DFT results

Zr5Si2As2 (Cmce, orthorhombic) was studied in r2SCAN meta-GGA, where its plasma frequency equals 2.09 eV, its rms Fermi velocity equals 3.26 ×10⁵ m/s, its resistivity times mean free path equals 38.9 ×10⁻¹⁶ Ω m², its lowest plasma frequency equals 1.71 eV, its highest plasma frequency equals 2.37 eV and its resistivity times mean free path along best axis equals 32.0 ×10⁻¹⁶ Ω m².
Within r2SCAN meta-GGA, ZnCr4Se8 (F-43m, cubic) is found to have a plasma frequency of 0.73 eV, a rms Fermi velocity of 1.88 ×10⁵ m/s, a resistivity times mean free path of 238 ×10⁻¹⁶ Ω m² and a spin polarisation of current of 71 %.
Within r2SCAN meta-GGA, SrMg4Sn2 (P42/mnm, tetragonal) is found to have a plasma frequency of 2.87 eV, a rms Fermi velocity of 4.56 ×10⁵ m/s, a resistivity times mean free path of 30.1 ×10⁻¹⁶ Ω m², a lowest plasma frequency of 2.55 eV, a highest plasma frequency of 3.01 eV and a resistivity times mean free path along best axis of 29.2 ×10⁻¹⁶ Ω m².
Rb3CoAg2H9 (R-3m, rhombohedral) was studied in r2SCAN meta-GGA, where its plasma frequency equals 0.76 eV, its rms Fermi velocity equals 1.30 ×10⁵ m/s, its resistivity times mean free path equals 133 ×10⁻¹⁶ Ω m², its lowest plasma frequency equals 0.60 eV, its highest plasma frequency equals 0.83 eV and its resistivity times mean free path along best axis equals 120 ×10⁻¹⁶ Ω m².